## outward diffusion of P at the Pd(111) surface, 1.7 P atoms/nm², from its most stable site 2.15 to 4.3 Å deep to that up to 2.15 Å deep
BEEF-vdW on rescaled rev-vdW-DF2 geometries results
remark: not checked against measurements
overall barrier (without zero-point energy): 2.08 eV

## Ti$_5$Si$_3$ in P6$_3$/mcm, no. 193, Mn$_5$Si$_3$ structure, under uniaxial tensile stress along [10$\bar{1}$0]
DFT-r2SCAN results
stiffness of the softest long-wavelength acoustic wave (at 15% tensile strain): 52.3 GPa
stiffness of the softest long-wavelength acoustic wave (at 17.5% tensile strain): 42.4 GPa

## amorphous ZnSnO3, reaction Zn-O + HCl → Zn-Cl + H-O of one molecule with one Zn-O bond, at one 2.01 Å bond picked for a low transition state, with the attacked Zn bonded to 4 O, and the leaving O to 2 Sn and 1 Zn at angles of 98° and 132° to the bond, before the molecule comes
r2SCAN+rVV10 results
remark: a learned potential made the glass
Bader charge of the attacked Zn: 1.34 e
Bader charge of the leaving O: -1.28 e

## Σ3 (111)[1$\bar{1}$0] symmetric tilt grain boundary of CsCl-structured NiAl with substitutional Mo on Al sites, solute concentration per unit boundary area: 7.04 nm⁻²
DFT-r2SCAN results
shortest Mo-Ni distance: 2.62 Å
shortest Mo-Al distance: 2.92 Å
Bader charge of the Mo solute: 0.56 e
expansion normal to the boundary, relative to the clean one: 0.10 Å

## low-cristobalite SiO$_2$(101) (single-silanol coverage: 4.9 nm⁻²), band of the bend of OH bonded to Si (mixed with the Si-O stretch of OH bonded to Si; motion of the slab's own bonds; the lower in wavenumber of 2 such; 2 modes per cell) at the reacting site after the step O-SiMe3* + AlCl3 → O-AlCl2* + SiMe3Cl (earlier: SiMe3(NMe2) binds at O-H and loses NMe2 as HNMe2), slab model with a cell area of 1.6 nm²
DFT-PBEsol results
remark: not checked against measurements; the product may have lower forms
infrared intensity (per cell, field normal to the surface): 0.3 km/mol

## an O vacancy near the interface of amorphous La2O3 on amorphous SiO2, 3.1 Å into the amorphous La2O3 from interface 1, at a site bonded to 4 La
HISS results
remark: one site in one model; a lower structure may be missing; the same calculation in HSE06 missed its lab check
transition level above valence band of amorphous La2O3 (+2/+1): 4.29 eV

## step Al(N(CH$_3$)$_2$)F$_2$* → AlF$_2$* + N(CH$_3$)$_2$* on the Al/Ru-terminated RuAl(110) surface
optB88-vdW//rev-vdW-DF2 results
remark: the same calculation in rev-vdW-DF2 missed its lab check
activation barrier from the adsorbed reactant: 0.61 eV
energy of the transition state relative to the gas-phase reactant: -1.74 eV

## 1T-HfS2 in P-3m1, Ni on Hf's site
DD-RSH-CAM results
remark: a charge may not be stable; this method missed its lab check on levels
zero phonon line (electron capture at charge -1): 1.68 eV
relaxation energy (electron capture at charge -1): 0.40 eV
mean phonon energy (electron capture at charge -1): 26 meV
lower bound on the Huang Rhys factor (electron capture at charge -1): 15.5
classical barrier to nonradiative capture (electron capture at charge -1): 1.02 eV
emission peak if radiative (electron capture at charge -1): 1.28 eV

## O vacancy with 2 N in place of 2 O beside it near the interface of Al2O3 on GaN(0001), 0.8 Å from the Ga-face GaN (0001) interface (interface 1) into the amorphous Al$_2$O$_3$
DFT-HSE06 results
remark: one site in one model; involves a charge at which two N have bonded as N2 or its anion; the defect moves or rebonds away from this site; includes a wider rearrangement of the stack; this method missed its lab check
transition level above valence band of GaN (+4/+3): 1.06 eV
transition level above valence band of GaN (+3/0): 1.22 eV

## amorphous In-Ga-Zn oxide (In:Ga:Zn = 1:4:1), O atom (bonded to 2 In and 2 Ga; to 1 In and 2 Ga without the defect; 3.30 Å from the defect) at an O vacancy (charge 0; the missing O was bonded to 1 In and 2 Ga; nearest metals Ga at 1.8 Å, In at 1.8 Å, Ga at 2.6 Å, Ga at 3.3 Å and Ga at 3.3 Å)
LAK on r2SCAN geometries results
remark: such values missed their lab check; a learned potential made the glass
quadrupole coupling C_Q of ¹⁷O: 2.77 MHz

## AlN, Li–Sc defect pair (Li$_{\mathrm{Al}}$–Sc$_{\mathrm{Al}}$), net charge +1, electron spin 3/2, roughly Cs local symmetry
PBEsol on HSE06 geometries results
net spin on all the Al atoms: 0.06 electrons
net spin on all the Li atoms: 0.10 electrons
net spin on all the N atoms: 2.83 electrons
net spin on all the Sc atoms: 0.01 electrons

## Al$_2$MgO$_4$ spinel, Rh at the Mg position (Rh$_{\mathrm{Mg}}$)
DFT-HSE06 results
remark: a further charge may be stable
highest stable charge: 3 e
lowest stable charge: -3 e